* La2SF4 (space group R-3m): r2SCAN shifted to the HSE06 gap index of refraction at 589 nm for light polarized perpendicular to the c-axis 1.98, c-axis refractive index at 589 nm 1.96
* C7H7NO3S (space group P-1): r2SCAN+rVV10 shifted to the HSE06 gap RI at 589 nm (vibration direction 32° from b) 1.59, principal refractive index at 589 nm (axis inclined 48° to c) 1.98, principal refractive index at 589 nm (axis inclined 42° to c) 2.23